Calculated properties

* trigonal Ga2NP (P3m1, No. 156), ε_[0001] = -1.2%, uniaxial: DFT (PBEsol) (remark: without LO-TO splitting) highest-frequency Γ mode without LO–TO splitting 575 1/cm